C2H4/Co(0001); rev-vdW-DF2; shortest bond from adsorbate C to surface Co 2.00 Å; longest C-H bond length within the adsorbate 1.12 Å; C-C bond length within the adsorbate 1.45 Å
CH3CH(CH3)NCH2 on the Al/Co-terminated (110) surface of CoAl; rev-vdW-DF2; shortest bond from adsorbate C to surface Co 2.03 Å; shortest bond from adsorbate C to surface Al 2.48 Å; shortest bond from adsorbate H to surface Co 1.62 Å; shortest bond from adsorbate N to surface Al 1.97 Å; shortest bond from adsorbate N to surface Co 1.99 Å; C-H bond length within the adsorbate 1.24 Å
CoCp2 adsorbed on Co/Si-terminated CoSi(100) precovered with 20.5 Co per nm², cell cross-section 1.56 nm^2; rev-vdW-DF2 (remark: it may split as it lands); shortest bond from adsorbate C to surface Co 2.06 Å; longest Co-C bond length within the adsorbate 2.18 Å; longest C-C bond length within the adsorbate 1.50 Å
CH2CNCH2 adsorbed on the (111) facet of CoSi2 with Si as the terminating layer; rev-vdW-DF2; shortest bond from adsorbate C to surface Co 2.02 Å; shortest bond from adsorbate C to surface Si 1.92 Å; shortest bond from adsorbate N to surface Si 1.90 Å; C-H bond length within the adsorbate 1.10 Å; C-C bond length within the adsorbate 1.46 Å; longest C-N bond length within the adsorbate 1.43 Å